Calculated properties

formula	functional	remark	valence band offset ΔE_v (positive if lower in the substrate) [eV]	conduction band offset ΔE_c (positive if lower in the substrate) [eV]
C2/c SrGa4O7(001) on P42/mnm SnO2(100), fit 2	r2SCAN+rVV10 with HSE06 band edges	-	0.353	1.87
P-3m1 SnS2(0001) on R-3c GaF3(0001)	r2SCAN+rVV10 with HSE06 band edges	-	6.18	0.706
I4mm BaSrTi2O6(100) [perovskite (110)] on Fm-3m CaF2(110)	r2SCAN+rVV10 with HSE06 band edges	-	3.90	-2.29
Fm-3m PbTe(110) grown on R-3c Al₂O₃(01-12), coincidence cell 3	r2SCAN+rVV10 with HSE06 band edges	-	3.26	-4.55
P21/c Ba2Bi2O5(100) on P-3m1 Sm2O2S(01-11)	r2SCAN+rVV10 with HSE06 band edges	4f levels left out	-0.209	-1.41
Fd-3m Ge(100) grown on I4₁/a BaMoO₄(001)	r2SCAN+rVV10 with HSE06 band edges	-	4.97	0.112
I-42d CuAlS₂(110) grown on I-42d CuAlTe₂(110)	r2SCAN+rVV10 with HSE06 band edges	-	-0.669	0.355
R-3m MgCN₂(01-12) grown on P6₃/mmc MoSe₂(0001)	r2SCAN+rVV10 with HSE06 band edges	-	-0.789	2.84
P4₂/mnm MgF₂(110) grown on Ibam Ba₂ZnBi₂(110)	r2SCAN+rVV10 with HSE06 band edges	-	-8.36	1.24
P6₃/mmc LiO(11-20) grown on Fd-3m Si(110)	r2SCAN+rVV10 with HSE06 band edges	-	-3.34	-0.0957
R3m RbIO₃(11-20) grown on Cmcm Sr₂Ta₂O₇(010), coincidence cell 2	r2SCAN+rVV10 with HSE06 band edges	-	1.02	0.250
P6₃/mmc YCuO₂(11-22) grown on I-4 ZnIn₂Te₄(100)	r2SCAN+rVV10 with HSE06 band edges	-	-0.410	2.07
C2/c SrSiO3(11-1) on Fd-3m Gd2Sn2O7(110)	r2SCAN+rVV10 with HSE06 band edges	4f levels left out	-1.18	0.727
Fd-3m C(110) grown on Ia-3 Sc₂O₃(110)	r2SCAN+rVV10 with HSE06 band edges	-	1.69	1.30
P31c Si₃N₄(10-10) grown on Fm-3m CaF₂(110)	r2SCAN+rVV10 with HSE06 band edges	-	3.79	0.436
Fddd Sc₂S₃(001) grown on P4₂/mnm GeO₂(100)	r2SCAN+rVV10 with HSE06 band edges	-	2.89	1.07